First-principles data

the Ge/ZnS0.1875Se0.75Te0.0625 heterojunction, (110) orientation, at the in-plane lattice constant of GaAs was studied in HSE06 + SOC (remark: this method failed a lab check: barrier for electrons), where its barrier height for electrons going from the first layer to the second layer equals 0.0447 eV.
In0.1875Al0.3125Ga0.5As0.375P0.625/GaAs0.8125P0.1875 on GaAs(001) was studied in HSE06 + SOC, where its barrier height for electrons going from the first layer to the second layer equals -0.126 eV, its barrier height for holes going from the first layer to the second layer equals -0.380 eV, its calculated bandgap of the first layer equals 1.97 eV and its calculated bandgap of the second layer equals 1.46 eV.
Within HSE06 + SOC, the AlP/AlAs heterojunction, (001) orientation, at the in-plane lattice constant of AlAs0.5P0.5 is found to have a barrier height for electrons going from the first layer to the second layer of 0.292 eV, a barrier height for holes going from the first layer to the second layer of -0.510 eV, a calculated bandgap of the first layer of 2.05 eV and a calculated bandgap of the second layer of 1.84 eV.
Within HSE06 + SOC, the Si1−xGex (x = 0.75)/Ge heterojunction, (110) orientation, at the in-plane lattice constant of Ge is found to have a barrier height for electrons going from the first layer to the second layer of 0.0309 eV, a barrier height for holes going from the first layer to the second layer of -0.165 eV, a calculated bandgap of the first layer of 0.850 eV and a calculated bandgap of the second layer of 0.716 eV.
the InAs1−xPx (x = 0.625)/ZnxCd1−xSe (x = 0.3125) heterojunction, (110) orientation, at the in-plane lattice constant of GaSb was studied in HSE06 + SOC (remark: this method failed a lab check: barrier for electrons), where its barrier height for electrons going from the first layer to the second layer equals 0.186 eV.
Within HSE06 + SOC, In0.125Ga0.875P/In0.3125Al0.6875As0.0625P0.9375 on In0.0625Al0.9375P(001) is found to have a barrier height for electrons going from the first layer to the second layer of -0.402 eV, a barrier height for holes going from the first layer to the second layer of 0.224 eV, a calculated bandgap of the first layer of 2.20 eV and a calculated bandgap of the second layer of 2.02 eV.
the β-(AlxGa1−x)2O3 (x = 0.375)/β-AlInxGa1−xO3 (x = 0.5) heterojunction, (010) orientation, at the in-plane lattice constant of β-Al0.75Ga1.25O3 was studied in a dielectric-dependent hybrid + SOC, where its barrier height for electrons going from the first layer to the second layer equals -0.892 eV, its calculated bandgap of the first layer equals 5.97 eV and its calculated bandgap of the second layer equals 5.19 eV.
Within HSE06 + SOC, the Al0.5625Ga0.4375As0.5625P0.4375/GaAs heterojunction, (001) orientation, at the in-plane lattice constant of GaAs is found to have a barrier height for electrons going from the first layer to the second layer of -0.113 eV, a barrier height for holes going from the first layer to the second layer of -0.451 eV, a calculated bandgap of the first layer of 1.87 eV and a calculated bandgap of the second layer of 1.30 eV.